Relaxed structures from a DFT study of an O vacancy near the interface of SiO2 on the polar faces of GaN

They can include metastable forms and reference structures, such as a clean host or a free molecule. Learned potentials proposed many of the starting structures, and made any amorphous part.

A reaction's end (Ga79H7N75O72Si33, net moment 1 μB), relaxed in r2SCAN:
266
Lattice="11.4786 0 0 -0.4415 11.4701 0 0.483 -0.349 25.1699" pbc="T T T"
N 2.303 8.864 0.434
N 8.463 7.215 0.507
N 4.595 11.129 0.6
N 9.382 4.197 0.699
N 6.252 4.896 0.744
N 3.224 5.75 0.715
N 0.119 6.496 0.714
N 5.414 8.026 0.683
N 1.891 0.479 0.844
N 1.011 3.484 0.847
N 10.711 9.578 0.824
N 7.723 10.369 0.841
N 10.315 1.203 0.904
N 7.198 1.94 0.895
N 4.111 2.738 0.964
Ga 4.075 9.362 1.214
Ga 3.72 0.898 1.349
Ga 8.017 5.447 1.267
Ga 1.881 7.077 1.263
Ga 10.255 7.75 1.253
Ga 7.201 8.562 1.322
Ga 1.03 10.107 1.315
Ga 6.76 0.127 1.383
Ga 8.978 2.446 1.436
Ga 2.764 4.012 1.434
Ga 11.123 4.755 1.36
Ga 5 6.218 1.369
Ga 0.564 1.719 1.498
Ga 5.881 3.201 1.522
Ga 9.455 10.903 1.493
N 1.897 7.058 3.246
N 10.25 7.787 3.242
N 4.091 9.329 3.215
N 6.752 0.132 3.343
N 3.679 0.902 3.329
N 11.146 4.735 3.318
N 8.059 5.507 3.256
N 4.987 6.268 3.31
N 7.19 8.548 3.276
N 1.021 10.083 3.277
N 0.582 1.689 3.418
N 8.951 2.449 3.388
N 5.868 3.202 3.436
N 2.766 3.989 3.367
N 9.417 10.857 3.416
Ga 3.216 5.782 3.945
Ga 0.119 6.534 3.901
Ga 8.506 7.272 3.936
Ga 5.414 8.061 3.918
Ga 2.348 8.828 3.926
Ga 10.742 9.552 3.945
Ga 1.912 0.389 3.963
Ga 10.288 1.181 4.024
Ga 7.19 1.911 4.009
Ga 4.084 2.691 3.999
Ga 0.999 3.486 3.995
Ga 9.374 4.251 3.963
Ga 6.316 5.008 3.979
Ga 7.635 10.326 3.97
Ga 4.544 11.091 3.957
N 1.895 0.388 5.917
N 7.174 1.921 5.946
N 0.997 3.469 5.926
N 9.37 4.25 5.914
N 6.305 5.008 5.927
N 3.23 5.769 5.892
N 0.126 6.528 5.875
N 8.505 7.283 5.901
N 5.427 8.057 5.891
N 2.35 8.835 5.888
N 10.747 9.563 5.898
N 7.636 10.329 5.927
N 4.546 11.096 5.921
N 10.285 1.169 5.971
N 4.078 2.699 5.95
Ga 8.938 2.457 6.54
Ga 11.148 4.737 6.529
Ga 1.906 7.044 6.499
Ga 10.27 7.797 6.536
Ga 9.415 10.824 6.547
Ga 6.755 0.133 6.57
Ga 3.653 0.898 6.554
Ga 0.594 1.678 6.564
Ga 5.859 3.222 6.556
Ga 2.751 3.999 6.552
Ga 8.054 5.515 6.592
Ga 4.986 6.279 6.569
Ga 7.187 8.553 6.572
Ga 4.114 9.317 6.567
Ga 1.015 10.086 6.57
N 1.93 7.045 8.427
N 6.764 0.137 8.528
N 3.646 0.901 8.506
N 0.606 1.67 8.521
N 8.92 2.453 8.469
N 5.846 3.229 8.505
N 2.72 4.009 8.493
N 11.141 4.715 8.473
N 4.993 6.277 8.533
N 10.263 7.8 8.492
N 7.197 8.558 8.539
N 4.129 9.316 8.539
N 1.016 10.093 8.547
N 9.436 10.81 8.5
N 8.034 5.509 8.557
Ga 10.269 1.173 9.018
Ga 0.16 6.521 8.996
Ga 7.163 1.946 9.137
Ga 4.051 2.728 9.064
Ga 9.373 4.22 9.13
Ga 2.339 8.797 9.131
Ga 4.545 11.128 9.13
Ga 1.908 0.398 9.222
Ga 0.978 3.461 9.183
Ga 6.264 4.986 9.241
Ga 3.22 5.771 9.166
Ga 8.512 7.285 9.199
Ga 5.457 8.033 9.213
Ga 10.751 9.543 9.209
Ga 7.674 10.341 9.174
N 10.233 1.183 10.897
N 3.987 2.759 10.948
N 0.223 6.519 10.862
N 7.123 1.952 11.088
N 9.357 4.204 11.07
N 3.236 5.761 11.087
N 2.372 8.798 11.073
N 7.742 10.367 11.123
N 4.532 11.149 11.113
N 0.904 3.431 11.209
N 8.511 7.269 11.177
N 5.48 8.059 11.235
N 1.927 0.41 11.27
N 6.214 4.957 11.258
N 10.799 9.485 11.263
Ga 4.115 9.344 11.517
Ga 11.107 4.84 11.605
Ga 6.795 0.155 11.713
Ga 3.743 1.046 11.736
Ga 0.436 1.575 11.701
Ga 8.921 2.414 11.668
Ga 5.718 3.119 11.73
Ga 1.904 6.998 11.745
Ga 10.35 7.592 11.671
Ga 9.54 10.906 11.685
Ga 2.722 4.001 11.791
Ga 8.017 5.448 11.769
Ga 7.271 8.616 11.892
Ga 1.112 10.044 11.917
Ga 4.912 6.274 11.962
O 10.639 6.037 13.06
O 10.97 0.323 13.191
O 4.882 2.039 13.209
H 2.74 3.959 13.316
H 1.731 6.922 13.257
O 8.94 1.987 13.431
O 6.182 11.266 13.45
O 8.182 5.306 13.559
O 1.733 9.923 13.626
O 7.429 8.925 13.687
O 4.781 6.421 13.787
Si 9.604 5.577 14.243
Si 9.83 0.928 14.255
Si 7.084 10.34 14.41
O 8.504 11.12 14.741
Si 4.957 2.415 14.815
H 0.598 7.974 14.812
O 6.064 3.622 14.883
Si 1.73 8.911 14.896
O 10.131 4.246 14.968
O 3.15 8.11 14.99
Si 3.928 6.689 15.135
O 3.51 2.919 15.331
O 2.818 5.494 15.326
O 9.624 6.828 15.272
O 10.586 1.68 15.469
O 5.404 1.171 15.737
O 0.981 3.513 15.679
O 6.142 10.219 15.739
Si 10.895 3.207 15.937
Si 2.494 4.028 15.933
O 7.384 5.83 16.04
Si 4.736 11.027 15.981
Si 6.784 4.303 16.172
O 1.556 9.725 16.299
Si 8.53 6.941 16.444
O 4.807 6.781 16.534
O 7.908 3.281 16.715
O 8.208 8.521 16.669
O 10.503 9.91 16.863
O 5.63 4.437 17.309
O 10.359 3.352 17.477
O 2.627 4.113 17.519
Si 0.508 9.665 17.517
Si 9.028 9.661 17.499
O 4.25 10.79 17.512
O 8.098 10.972 17.693
Si 5.283 5.934 17.856
O 9.135 6.466 17.869
Si 8.83 3.2 18.056
O 0.562 8.22 18.284
O 0.902 10.852 18.559
O 6.616 6.43 18.686
O 8.592 1.818 18.84
Si 2.749 4.881 18.917
O 4.071 5.827 18.914
Si 4.875 -0.16 19.034
Si 8.006 0.322 19.004
O 9.399 9.213 19.02
O 8.367 4.363 19.097
Si 8.149 5.972 19.063
O 6.415 0.308 19.162
O 1.465 5.833 19.177
O 3.974 1.172 19.278
Si 1.004 7.333 19.576
O 2.898 3.679 19.968
O 4.031 10.072 20.028
Si 1.191 -0.109 20.097
O 2.279 8.064 20.246
O 1.646 1.427 20.331
Si 3.128 2.121 20.298
O 8.142 11.078 20.348
Si 9.436 10.118 20.374
O 8.61 6.63 20.456
O 10.69 11.126 20.516
O 11.238 7.165 20.625
Si 2.875 9.394 20.952
O 1.679 10.477 21.073
Si 9.782 7.377 21.292
O 9.482 8.96 21.485
O 3.986 2.214 21.663
O 5.361 0.047 22.329
O 3.254 8.945 22.475
Si 4.846 1.486 22.802
O 9.678 6.76 22.816
O 5.744 8.965 23.4
O 4.926 4.472 23.506
O 11.072 4.593 23.539
O 1.128 7.655 23.503
O 6.062 2.244 23.574
O 9.781 2.234 23.615
O 8.373 4.426 23.629
O 2.334 5.05 23.556
O 6.984 6.567 23.648
O 1.125 1.199 23.726
O 7.796 -0.242 23.799
O 4.286 6.915 23.795
O 8.331 8.639 23.831
Si 2.293 8.711 23.779
Ga 5.608 10.704 23.774
O 9.92 10.657 23.822
O 3.704 1.042 23.94
Ga 0.768 5.906 23.923
Si 8.541 7.052 23.933
O 1.64 10.208 23.875
Si 9.799 3.774 24.043
Ga 6.613 4.012 23.964
Ga 10.86 0.9 24.099
Si 3.783 5.389 24.087
Si 5.745 7.564 24.081
Si 8.453 10.174 24.24
Si 2.317 0.289 24.253
H 7.652 1.559 25.038
H 1.503 3.082 24.993
H 11.138 9.35 24.977
H 4.672 2.413 25.118

A reaction's end (Ga79H7N75O72Si33, net moment 1 μB), relaxed in r2SCAN:
266
Lattice="11.4786 0 0 -0.4415 11.4701 0 0.483 -0.349 25.1699" pbc="T T T"
N 2.287 8.867 0.429
N 8.449 7.222 0.509
N 4.583 11.131 0.59
N 9.369 4.201 0.691
N 6.24 4.901 0.736
N 3.213 5.753 0.704
N 0.105 6.496 0.707
N 5.404 8.031 0.674
N 1.873 0.479 0.841
N 0.998 3.487 0.839
N 10.696 9.58 0.818
N 7.709 10.372 0.831
N 10.302 1.207 0.898
N 7.185 1.943 0.886
N 4.099 2.742 0.957
Ga 10.242 7.752 1.25
Ga 4.062 9.365 1.206
Ga 3.707 0.901 1.337
Ga 8.004 5.451 1.265
Ga 1.868 7.077 1.256
Ga 7.188 8.567 1.321
Ga 1.013 10.108 1.316
Ga 6.747 0.131 1.375
Ga 8.963 2.449 1.429
Ga 2.751 4.016 1.425
Ga 11.11 4.756 1.356
Ga 4.988 6.222 1.363
Ga 0.551 1.723 1.495
Ga 5.87 3.205 1.515
Ga 9.441 10.906 1.484
N 1.885 7.058 3.236
N 10.237 7.788 3.236
N 4.08 9.33 3.204
N 6.741 0.135 3.334
N 3.666 0.904 3.317
N 11.132 4.737 3.312
N 8.046 5.509 3.252
N 4.976 6.27 3.303
N 7.178 8.55 3.271
N 1.007 10.083 3.273
N 0.569 1.694 3.413
N 8.938 2.451 3.379
N 5.858 3.206 3.427
N 2.754 3.993 3.357
N 9.403 10.859 3.405
Ga 3.205 5.785 3.938
Ga 0.107 6.537 3.895
Ga 8.493 7.273 3.932
Ga 5.402 8.063 3.914
Ga 2.338 8.826 3.916
Ga 10.725 9.553 3.937
Ga 4.532 11.092 3.945
Ga 1.899 0.391 3.953
Ga 10.272 1.183 4.014
Ga 7.177 1.915 4.004
Ga 4.073 2.694 3.986
Ga 0.989 3.491 3.99
Ga 9.361 4.252 3.958
Ga 6.302 5.01 3.978
Ga 7.623 10.329 3.964
N 1.879 0.388 5.905
N 7.163 1.925 5.94
N 4.07 2.703 5.932
N 0.989 3.476 5.921
N 9.357 4.249 5.908
N 6.292 5.008 5.926
N 3.22 5.772 5.884
N 0.115 6.533 5.867
N 8.492 7.282 5.895
N 5.417 8.057 5.886
N 2.342 8.83 5.875
N 10.727 9.562 5.889
N 7.625 10.328 5.918
N 4.536 11.095 5.905
N 10.268 1.169 5.958
Ga 3.644 0.903 6.531
Ga 0.574 1.682 6.546
Ga 8.928 2.456 6.539
Ga 2.751 4.001 6.545
Ga 11.133 4.744 6.517
Ga 1.896 7.042 6.496
Ga 10.256 7.796 6.53
Ga 1.002 10.078 6.543
Ga 9.4 10.828 6.543
Ga 6.744 0.135 6.56
Ga 5.844 3.22 6.56
Ga 8.042 5.513 6.59
Ga 4.973 6.281 6.569
Ga 7.176 8.554 6.567
Ga 4.103 9.318 6.559
N 1.92 7.041 8.428
N 6.757 0.138 8.508
N 3.631 0.906 8.469
N 0.58 1.683 8.501
N 8.916 2.45 8.469
N 5.83 3.223 8.508
N 2.731 4.015 8.486
N 11.123 4.73 8.46
N 4.981 6.278 8.534
N 10.247 7.796 8.487
N 7.188 8.558 8.535
N 4.119 9.317 8.531
N 1 10.071 8.511
N 9.42 10.814 8.499
N 8.025 5.506 8.555
Ga 10.252 1.169 9.034
Ga 0.149 6.527 8.999
Ga 1.894 0.386 9.144
Ga 7.155 1.941 9.133
Ga 4.037 2.709 9.095
Ga 0.98 3.489 9.125
Ga 9.362 4.216 9.133
Ga 2.332 8.796 9.113
Ga 4.53 11.146 9.116
Ga 6.255 4.983 9.235
Ga 3.211 5.776 9.18
Ga 8.497 7.282 9.201
Ga 5.45 8.033 9.207
Ga 10.732 9.541 9.189
Ga 7.655 10.344 9.178
N 10.235 1.171 10.938
N 0.22 6.521 10.869
N 3.974 2.728 10.979
N 1.849 0.377 11.136
N 7.132 1.947 11.073
N 0.92 3.477 11.137
N 9.352 4.193 11.078
N 3.219 5.784 11.114
N 2.373 8.812 11.08
N 7.726 10.368 11.122
N 4.522 11.173 11.062
N 6.214 4.967 11.241
N 8.499 7.266 11.184
N 5.473 8.059 11.236
N 10.781 9.46 11.248
Ga 0.489 1.647 11.48
Ga 4.137 9.381 11.47
Ga 11.099 4.839 11.594
Ga 6.762 0.16 11.704
Ga 8.912 2.4 11.694
Ga 5.729 3.127 11.717
Ga 10.335 7.58 11.668
Ga 9.512 10.88 11.735
Ga 2.735 3.995 11.787
Ga 8.011 5.444 11.775
Ga 1.885 7.014 11.783
Ga 1.083 10.058 11.755
Ga 3.695 1.027 11.901
Ga 7.261 8.626 11.902
Ga 4.917 6.275 11.956
O 10.643 6.002 13.073
O 5.085 2.194 13.229
O 10.739 0.022 13.325
H 2.644 3.989 13.311
H 1.651 7.119 13.296
O 8.891 1.93 13.444
O 6.041 11.154 13.411
O 8.177 5.307 13.569
H 2.33 11.131 13.592
O 7.439 8.935 13.703
O 2.069 10.172 13.686
O 4.813 6.361 13.793
Si 9.712 0.843 14.312
Si 9.603 5.549 14.257
Si 6.96 10.31 14.434
Si 4.976 2.427 14.827
O 8.252 11.195 14.928
O 10.111 4.212 14.992
O 3.283 8.13 14.963
O 6.117 3.563 15.055
Si 3.985 6.659 15.143
Si 2.741 9.627 15.204
O 3.529 2.98 15.3
O 2.797 5.543 15.327
O 9.642 6.799 15.293
O 10.571 1.64 15.449
O 5.176 1.034 15.631
O 0.985 3.498 15.678
O 5.94 10.105 15.699
Si 10.898 3.159 15.931
Si 2.49 4.056 15.913
Si 4.568 10.927 16.01
O 7.436 5.77 16.119
O 1.513 9.617 16.244
Si 6.836 4.251 16.31
Si 8.565 6.912 16.48
O 4.848 6.717 16.556
O 8.203 8.489 16.688
O 7.953 3.213 16.819
O 10.496 9.884 16.863
O 10.415 3.297 17.496
O 2.66 4.144 17.498
O 5.692 4.403 17.451
Si 0.499 9.623 17.5
Si 9.02 9.637 17.511
O 4.223 10.784 17.584
O 8.087 10.943 17.731
Si 5.324 5.917 17.916
O 9.183 6.467 17.91
Si 8.908 3.161 18.131
O 0.569 8.198 18.288
O 0.929 10.828 18.512
O 6.661 6.426 18.736
O 8.671 1.782 18.927
Si 2.77 4.886 18.911
O 4.088 5.842 18.948
O 9.406 9.182 19.027
Si 4.904 -0.158 19.095
Si 8.034 0.302 19.051
O 8.45 4.353 19.145
Si 8.2 5.96 19.102
O 6.441 0.32 19.192
O 1.481 5.826 19.174
O 4.004 1.173 19.32
Si 1.024 7.321 19.584
O 2.907 3.675 19.95
Si 1.205 -0.119 20.051
O 4.071 10.063 20.074
O 2.303 8.062 20.237
O 1.646 1.421 20.284
Si 3.124 2.123 20.306
Si 9.46 10.091 20.377
O 8.148 11.027 20.387
O 8.647 6.624 20.496
O 10.703 11.119 20.46
O 11.275 7.142 20.647
Si 2.885 9.389 20.961
O 1.688 10.475 21.039
Si 9.824 7.366 21.323
O 9.551 8.953 21.502
O 3.942 2.225 21.692
O 5.348 0.062 22.323
O 3.24 8.948 22.487
Si 4.826 1.493 22.812
O 9.703 6.762 22.849
O 5.739 8.968 23.385
O 4.919 4.482 23.491
O 11.07 4.579 23.532
O 2.325 5.059 23.544
O 1.111 7.655 23.499
O 9.764 2.233 23.608
O 6.042 2.25 23.58
O 8.364 4.428 23.617
O 6.982 6.574 23.642
O 1.114 1.204 23.718
O 7.784 -0.238 23.787
O 4.281 6.92 23.787
O 8.326 8.644 23.814
Si 2.271 8.713 23.786
Ga 5.596 10.707 23.765
O 9.908 10.665 23.814
O 3.693 1.031 23.949
Ga 0.754 5.903 23.918
Si 8.537 7.06 23.939
O 1.614 10.21 23.866
Si 9.787 3.773 24.037
Ga 6.603 4.021 23.959
Ga 10.848 0.905 24.095
Si 3.775 5.395 24.076
Si 5.74 7.57 24.072
Si 8.441 10.179 24.23
Si 2.298 0.287 24.252
H 7.639 1.563 25.029
H 1.487 3.084 24.985
H 11.126 9.351 24.971
H 4.667 2.422 25.113

A reaction's end (Ga79H7N75O72Si33, net moment 1 μB), relaxed in r2SCAN:
266
Lattice="11.4786 0 0 -0.4415 11.4701 0 0.483 -0.349 25.1699" pbc="T T T"
N 2.315 8.881 0.432
N 8.481 7.236 0.513
N 4.618 11.151 0.594
N 9.403 4.214 0.696
N 6.273 4.917 0.737
N 3.244 5.769 0.714
N 0.136 6.51 0.724
N 5.435 8.052 0.681
N 1.912 0.496 0.844
N 1.033 3.504 0.846
N 10.732 9.6 0.823
N 7.745 10.392 0.835
N 10.338 1.22 0.899
N 7.222 1.959 0.887
N 4.138 2.759 0.959
Ga 4.094 9.385 1.213
Ga 3.745 0.92 1.349
Ga 8.039 5.465 1.273
Ga 1.9 7.094 1.268
Ga 10.277 7.772 1.262
Ga 7.223 8.587 1.329
Ga 1.048 10.126 1.327
Ga 6.783 0.149 1.386
Ga 9.002 2.464 1.437
Ga 2.788 4.03 1.436
Ga 11.143 4.769 1.37
Ga 5.023 6.24 1.367
Ga 0.586 1.74 1.5
Ga 5.909 3.222 1.522
Ga 9.477 10.924 1.497
N 1.927 7.087 3.243
N 10.28 7.817 3.246
N 4.121 9.356 3.21
N 6.787 0.159 3.343
N 3.711 0.929 3.323
N 11.174 4.761 3.323
N 8.092 5.532 3.258
N 5.021 6.295 3.305
N 7.224 8.576 3.278
N 1.049 10.109 3.28
N 0.612 1.717 3.415
N 8.985 2.473 3.384
N 5.907 3.228 3.433
N 2.798 4.017 3.364
N 9.448 10.884 3.415
Ga 3.248 5.814 3.94
Ga 0.149 6.563 3.905
Ga 8.539 7.297 3.943
Ga 5.447 8.089 3.919
Ga 2.379 8.855 3.927
Ga 1.942 0.419 3.963
Ga 10.319 1.207 4.031
Ga 7.23 1.938 4.016
Ga 4.121 2.719 3.994
Ga 1.03 3.513 3.998
Ga 9.404 4.272 3.974
Ga 6.349 5.036 3.982
Ga 10.77 9.582 3.957
Ga 7.671 10.354 3.981
Ga 4.578 11.118 3.956
N 1.932 0.425 5.908
N 4.128 2.736 5.938
N 1.036 3.505 5.925
N 9.407 4.271 5.923
N 6.348 5.042 5.928
N 3.27 5.814 5.881
N 0.163 6.567 5.871
N 8.546 7.311 5.907
N 5.47 8.09 5.887
N 2.389 8.869 5.884
N 10.782 9.602 5.908
N 7.684 10.36 5.934
N 4.589 11.129 5.915
N 10.326 1.199 5.97
N 7.228 1.953 5.951
Ga 3.691 0.936 6.54
Ga 2.799 4.04 6.532
Ga 11.183 4.777 6.528
Ga 1.943 7.08 6.501
Ga 10.311 7.834 6.545
Ga 6.802 0.166 6.569
Ga 0.629 1.712 6.572
Ga 8.994 2.476 6.576
Ga 5.91 3.252 6.555
Ga 8.099 5.541 6.603
Ga 5.027 6.314 6.566
Ga 7.231 8.585 6.577
Ga 4.154 9.349 6.561
Ga 1.056 10.126 6.57
Ga 9.459 10.869 6.581
N 1.967 7.091 8.43
N 6.82 0.172 8.518
N 3.691 0.951 8.479
N 0.652 1.72 8.514
N 8.995 2.462 8.511
N 5.914 3.261 8.503
N 2.789 4.068 8.459
N 11.177 4.771 8.461
N 5.042 6.315 8.529
N 10.309 7.844 8.5
N 7.247 8.592 8.543
N 4.177 9.35 8.529
N 1.067 10.141 8.537
N 9.488 10.865 8.536
N 8.089 5.537 8.571
Ga 4.104 2.775 9.032
Ga 0.201 6.562 9.011
Ga 10.361 1.208 9.142
Ga 1.041 3.525 9.141
Ga 2.383 8.847 9.125
Ga 4.591 11.175 9.092
Ga 1.951 0.456 9.221
Ga 7.226 1.97 9.15
Ga 9.43 4.238 9.154
Ga 6.313 5.023 9.233
Ga 3.263 5.824 9.162
Ga 8.561 7.319 9.201
Ga 5.505 8.069 9.208
Ga 10.808 9.593 9.215
Ga 7.721 10.379 9.19
N 4.048 2.821 10.914
N 0.26 6.573 10.887
N 10.394 1.206 11.042
N 4.58 11.206 11.044
N 7.186 1.968 11.108
N 1.007 3.562 11.075
N 9.414 4.2 11.097
N 3.276 5.852 11.09
N 2.43 8.86 11.073
N 7.775 10.394 11.133
N 1.988 0.473 11.225
N 8.565 7.299 11.191
N 5.526 8.092 11.239
N 10.882 9.528 11.249
N 6.26 5 11.253
Ga 4.186 9.413 11.479
Ga 11.175 4.865 11.601
Ga 10.399 7.664 11.642
Ga 6.823 0.172 11.726
Ga 3.781 1.09 11.67
Ga 9.006 2.391 11.735
Ga 5.775 3.15 11.678
Ga 2.77 4.071 11.738
Ga 8.077 5.463 11.758
Ga 1.937 7.073 11.764
Ga 9.576 10.906 11.757
Ga 0.608 1.786 11.862
Ga 7.313 8.646 11.893
Ga 1.191 10.137 11.861
Ga 4.954 6.314 11.956
O 10.71 5.937 13.118
O 4.856 1.992 13.161
H 2.806 4.028 13.264
H 1.712 7.125 13.285
O 8.807 1.789 13.446
H 0.676 1.96 13.391
O 5.949 11.049 13.383
O 8.19 5.292 13.548
O 10.061 11.176 13.496
O 2.013 10.064 13.602
O 7.409 8.884 13.716
O 4.746 6.395 13.803
Si 9.623 5.479 14.243
Si 9.582 0.711 14.372
Si 6.869 10.232 14.425
Si 4.836 2.328 14.753
O 6.014 3.44 14.942
O 10.027 4.102 14.972
Si 2.399 9.458 15.012
O 3.184 8.079 15.095
O 8.021 11.19 15.06
Si 3.918 6.597 15.164
O 3.415 2.876 15.272
O 2.748 5.458 15.33
O 9.622 6.698 15.322
O 10.455 1.526 15.492
O 5.094 0.959 15.614
O 0.89 3.429 15.705
O 5.775 9.951 15.653
Si 10.803 3.053 15.92
Si 2.399 3.97 15.905
O 7.355 5.661 16.061
Si 4.553 10.896 16.054
Si 6.739 4.146 16.215
O 1.375 9.651 16.21
Si 8.49 6.789 16.455
O 4.779 6.651 16.572
O 8.105 8.364 16.668
O 7.836 3.104 16.761
O 10.37 9.818 16.851
O 5.582 4.301 17.346
O 10.3 3.212 17.481
O 2.608 4.027 17.486
Si 8.897 9.526 17.491
Si 0.374 9.595 17.491
O 4.057 10.698 17.553
O 7.92 10.797 17.716
Si 5.244 5.795 17.897
O 9.087 6.346 17.894
Si 8.789 3.053 18.081
O 0.511 8.163 18.252
O 0.808 10.796 18.501
O 6.576 6.287 18.726
O 8.546 1.665 18.863
Si 2.673 4.789 18.891
O 4.02 5.7 18.943
Si 7.901 0.196 19.017
O 9.306 9.094 19.006
Si 4.759 -0.215 19.079
O 6.301 0.234 19.125
O 8.333 4.226 19.118
O 1.395 5.762 19.091
Si 8.117 5.837 19.092
O 3.875 1.122 19.273
Si 0.954 7.252 19.535
O 2.736 3.591 19.955
Si 1.085 -0.209 20.064
O 3.932 10.02 20.055
O 2.255 7.945 20.201
Si 3.029 2.054 20.318
O 1.576 1.303 20.366
Si 9.339 10.015 20.351
O 8.01 10.93 20.357
O 10.567 11.063 20.433
O 8.59 6.505 20.478
O 11.204 7.091 20.597
Si 2.778 9.286 20.942
O 1.52 10.301 21.014
Si 9.756 7.291 21.29
O 9.447 8.873 21.466
O 3.939 2.184 21.643
O 5.35 0.052 22.321
O 3.207 8.879 22.45
Si 4.84 1.497 22.788
O 9.678 6.734 22.83
O 5.737 8.983 23.387
O 6.069 2.262 23.525
O 4.931 4.481 23.504
O 11.09 4.598 23.533
O 1.09 7.681 23.534
O 9.801 2.244 23.61
O 8.384 4.423 23.623
O 2.346 5.087 23.551
O 1.143 1.21 23.718
O 6.997 6.585 23.651
O 7.812 -0.233 23.78
O 4.308 6.929 23.798
Si 2.281 8.714 23.795
O 8.348 8.653 23.826
Ga 5.623 10.725 23.77
O 9.936 10.672 23.802
O 3.718 1.075 23.945
Ga 0.772 5.918 23.939
Si 8.552 7.067 23.948
O 1.685 10.234 23.853
Si 9.814 3.783 24.043
Ga 6.623 4.025 23.959
Ga 10.879 0.912 24.101
Si 3.798 5.408 24.09
Si 5.761 7.587 24.081
Si 8.471 10.191 24.235
Si 2.336 0.309 24.259
H 7.683 1.577 25.031
H 1.522 3.105 24.992
H 11.158 9.366 24.976
H 4.694 2.436 25.113
